DFT results

| crystal | space group | system | method | result |
|---|---|---|---|---|
| zirconium disulphide | - | 2D slab, strained +3% along both in-plane axes | GLLB-SC | calculated smallest direct gap 2.292 eV |
| trigonal Nb4BPTe2 | P-3m1 | - | PET-OMat-S (machine-learned potential) | volume 18.3 Å³/atom |
| monoclinic CoPtGeSi | P21 | - | PET-OMat-S (machine-learned potential) | energy of formation -0.30 eV/atom |
| PtAgCu | Imm2 | at 3 GPa | rSCAN | density of states within about 0.2 eV of the Fermi level 0.347 states/eV per atom; mean Fermi velocity 7.632 10⁵ m/s |